Computed values

Task: estimate the DFT (r2SCAN) result for AuAgCaBa in #38.
Answer: E_f -0.51 eV/atom

Q: What does DFT (r2SCAN) give for ReB2-type WB2 in #194?
A: The ρλ along the worst axis is 37.3 ×10⁻¹⁶ Ω m².

Q: What does DFT (r2SCAN) give for Mg2VNi9 in P4/mmm?
A: The average atomic basin volume of magnesium from Bader analysis is 4.8 Å³, the average atomic basin volume of vanadium from Bader analysis is 9.0 Å³ and the average atomic basin volume of nickel from Bader analysis is 13.1 Å³.

Task: estimate the DFT (r2SCAN) result for Sc4O5 in #87.
Answer: shear elastic modulus 103 GPa, Young's modulus of elasticity 258 GPa, Poisson ratio (ν) 0.25, calculated density 4.13 g/cc, bulk modulus B 170 GPa and universal anisotropy 0.22

Q: What does r2SCAN+rVV10 give for NbTlH2Cl8 in #2?
A: The Tl 6s orbital occupancy per atom is 2.0, the barycentre of the filled part of the Tl 6s band referenced to the valence band edge Ev is -2.51 eV, the Tl 6p orbital occupancy per atom is 0.7, the Nb 4d orbital occupancy per atom is 3.4, the H 1s orbital occupancy per atom is 0.4 and the barycentre of the filled part of the H 1s band referenced to the valence band edge Ev is -5.02 eV.

Task: estimate the DFT (r2SCAN) result for Ni4TaB2 in #65.
Answer: saturation magnetization 0.10 T and spin polarisation at the Fermi level -22 %

Task: estimate the DFT (r2SCAN) result for PdGe14Si17 in #6.
Answer: Fermi-level DOS projected onto Pd 4d orbitals (per eV per Pd atom) 0.30, Fermi-level DOS projected onto Ge 4s orbitals (per eV per Ge atom) 0.011, Fermi-level DOS projected onto Ge 4p orbitals (per eV per Ge atom) 0.058 and Fermi-level DOS projected onto Si 3p orbitals (per eV per Si atom) 0.077

Task: estimate the DFT (r2SCAN) result for ordered Sr0.5Ca1.5Cu in #12.
Answer: nearest-neighbour spacing d(Cu–Cu) 2.47 Å, NN Ca–Cu separation 2.94 Å and NN Sr–Cu separation 3.14 Å

Q: What does DFT (r2SCAN) give for CaPd4Bi in F-43m?
A: The intraband plasma frequency is 3.66 eV, the square root of the mean-square Fermi velocity is 3.55 ×10⁵ m/s and the product of electrical resistivity ρ and carrier mean free path λ is 14.2 ×10⁻¹⁶ Ω m².

Q: What does r2SCAN+rVV10 give for GaPtSrBa in #160?
A: The real part ε1 of the complex permittivity for 633 nm light is -5.7 and the imaginary part of the dielectric function at 633 nm is 7.3.

Q: What does DFT (r2SCAN) give for FeHf2Sc in #63?
A: The average atomic basin volume of scandium from Bader analysis is 12.8 Å³, the average atomic basin volume of hafnium from Bader analysis is 21.6 Å³ and the average atomic basin volume of iron from Bader analysis is 23.1 Å³.

Task: estimate the r2SCAN+rVV10 result for Ba2PtSb3 in Fmmm.
Answer: average interband contribution to Im(ε) in the 800–2500 nm range 12

Task: estimate the r2SCAN+U result for CrCoY2O6 in #14.
Answer: convex hull distance ΔE_hull 6 meV per atom and calculated density 6.00 g/cc

Q: What does DFT (r2SCAN) give for AlNi6La12 in #204?
A: The EFG tensor eigenvalue Vzz for La is -5.92 ×10²¹ V/m², the EFG asymmetry parameter η at the La site is 0.67, the magnitude of the La quadrupole coupling constant is 29.5 MHz, the highest-frequency La NQR line is 6.03 MHz, the EFG tensor eigenvalue Vzz for Ni is 6.78 ×10²¹ V/m² and the EFG asymmetry parameter η at the Ni site is 0.49.

Q: What does DFT (r2SCAN) give for YCoZnGe2 in Pmma?
A: The E_f is -0.40 eV/atom.

Task: estimate the DFT (r2SCAN) result for Fe7Mn in #139.
Answer: real part ε1 of the complex permittivity for 633 nm light 0.23 and imaginary part of the dielectric function at 633 nm 15

Task: estimate the r2SCAN+rVV10 shifted to the HSE06 gap result for AcSbS3 in P21/m.
Answer: calculated energy difference ΔE (absorption onset minus band gap) 0.28 eV, direct absorption edge (α = 10 μm⁻¹) 3.19 eV, coefficient of direct absorption for 589 nm light 0.00 per μm and limiting efficiency of a 0.5-micrometre-thick solar cell based on the direct absorption spectrum 6.2 %

Q: What does DFT (r2SCAN) give for Co2CaSi3 in #63?
A: The absorptive part of the interband relative permittivity at 0.5 eV is 45, the absorptive part of the interband relative permittivity at 0.75 eV is 42, the absorptive part of the interband relative permittivity at 1 eV is 29, the absorptive part of the interband relative permittivity at 1.25 eV is 18, the absorptive part of the interband relative permittivity at 1.5 eV is 18 and the absorptive part of the interband relative permittivity at 2 eV is 16.

Q: What does DFT (r2SCAN) give for RuAgCaF6 in #102?
A: The conduction-band density-of-states effective mass is 30 m₀, the conduction band effective density of states Nc at 300 K is 4.1e+21 per cm³, the energy separation to the next conduction band of the same spin is 0.00 eV, the energy separation to the opposite-spin conduction band minimum is 1.22 eV, the hole mass is 18 m₀ and the valence-band density-of-states effective mass is 13 m₀.

Q: What does r2SCAN+rVV10 give for Ag2CeLaSb4 in #99?
A: The density of states at the Fermi energy is 0.37 per eV per atom.

Q: What does DFT (r2SCAN) give for ordered In0.25Ga0.5Al0.25 in #123?
A: The reflectance at 450 nm is 93 %, the reflectance at 550 nm is 93 %, the reflectance at 633 nm is 93 % and the reflectance at 650 nm is 92 %.

Q: What does r2SCAN+rVV10 shifted to the HSE06 gap give for Na2PbPuSe4 in P2/m?
A: The static index of refraction (electronic only) is 2.97, the high-frequency relative permittivity is 8.83, the real part of the complex refractive index at 589 nm is 2.73, the optical anisotropy Δn in the long-wavelength limit is 0.628, the optical birefringence at 589 nm is 0.221 and the direct absorption edge (α = 1 μm⁻¹) is 0.79 eV.

Q: What does DFT (r2SCAN) give for Mo5Al in C2/m?
A: The cell volume per atom is 15.5 Å^3/atom.

Q: What does DFT (r2SCAN) give for Sn3Pd2RhY3 in #189?
A: The position of the reflectivity dip is 520 nm and the minimum reflectance of the dip is 44 %.